Simulation summary

Hf2WNi4Ge4 in Immm by HSE06 hybrid DFT => density of states within about 0.4 eV of the Fermi level 0.392 states/eV per atom
RaSrCaFeS$_{6}$ in F$\bar{4}$3m, #216, magnetic ordering: ferromagnetic by r2SCAN meta-GGA => density of states within about 0.4 eV of the Fermi level 0.580 states/eV per atom, spin polarisation near the Fermi level -44.21 %, largest spin moment on one atom 2.436 μB
BaPb6 in Cmcm by vdW-DF2 => density of states within about 0.4 eV of the Fermi level 0.494 states/eV per atom
FeSn in C2/m, #12, ferromagnetic (010) sheets with alternating magnetization by BEEF-vdW => density of states within about 0.4 eV of the Fermi level 0.830 states/eV per atom, largest spin moment on one atom 2.082 μB [expt.: FeSn (P6/mmm): ordered moment = 1.55 μB (for Fe, 4.2 K)]